[r2SCAN] Ba2Ir3Al9 [Cmcm]: interband ε2 (3 eV) = 17, interband ε2 (5 eV) = 9.6
[r2SCAN] Sc-Hf-Zn compound ScHfZn₃ [Cmcm, #63]: interband ε2 (3 eV) = 8.6, interband ε2 (5 eV) = 10
[r2SCAN] TaPd6Pt [I4/mmm]: interband ε2 (3 eV) = 18, interband ε2 (5 eV) = 5.7
[r2SCAN] Mg₂Rh₅SiB₂ [P4/mbm, #127]: interband ε2 (0.5 eV) = 46, interband ε2 (0.75 eV) = 44, interband ε2 (1 eV) = 31, interband ε2 (1.25 eV) = 23, interband ε2 (1.5 eV) = 19, interband ε2 (2 eV) = 17